Simulation summary

Calculations on a (213) slab of K2Ga3 (I4/mmm) with r²SCAN yield a surface formation energy of 0.40 J/m2.

With r²SCAN, we obtain for a (211) slab of ScHfRuRh (F-43m) a surface formation energy of 2.35 J/m2.

With r²SCAN, we obtain for the (211) surface of Nb5Ga3 (I4/mcm) a surface formation energy of 2.39 J/m2.

With r²SCAN, we obtain for a (010) slab of monoclinic La2SiO5 a surface formation energy of 0.89 J/m2.

With r²SCAN, we obtain for a (110) slab of Sb2O3 (Fd-3m) a surface formation energy of 0.11 J/m2.

With r²SCAN, we obtain for a (001) slab of MnFe2Ge2 (Pmma) a surface formation energy of 1.50 J/m2.

With r2SCAN+rVV10, we obtain for the (122) surface of Li3CuS2 (Ibam) a surface formation energy of 0.65 J/m2.

With r2SCAN+rVV10, we obtain for a (001) slab of InSbSe (Pnma) a surface formation energy of 0.30 J/m2.